Calculated properties

When triclinic Cs3As4OCl6F7 [P1] is calculated with DFT-HSE06 (remark: without LO-TO splitting), the highest Γ-point phonon frequency is 799 1/cm.
When orthorhombic ScCaB3O7 [Cmm2] is calculated with DFT-r2SCAN (remark: without LO-TO splitting), the highest Γ-point phonon frequency is 1164 1/cm.
When B2S3 [Cc] is calculated with DFT-r2SCAN (remark: without LO-TO splitting), the highest Γ-point phonon frequency is 788 1/cm.
When Cr2Ti2O7 [P-1] is calculated with r²SCAN+U (remark: without LO-TO splitting), the highest Γ-point phonon frequency is 779 1/cm.
We ran r²SCANh on Sr3Ga2As4 [C2/c] (remark: without LO-TO splitting) and found that its highest Γ-point phonon frequency is 242 1/cm.
When CaTa2O6 [P-31m] is calculated with DFT-r2SCAN (remark: without LO-TO splitting), the highest Γ-point phonon frequency is 759 1/cm.
We ran r²SCAN+U on CuZnTiO4 [Imma] (remark: without LO-TO splitting) and found that its highest Γ-point phonon frequency is 694 1/cm.
When orthorhombic Zr5Lu8O22 [Amm2] is calculated with r²SCAN0 (remark: without LO-TO splitting), the highest Γ-point phonon frequency is 867 1/cm.